First-principles data

In2BSb3 (I-4m2) was studied in LDA, where its electronic density of states near the Fermi level (within about 0.4 eV) equals 0.155 states/eV per atom.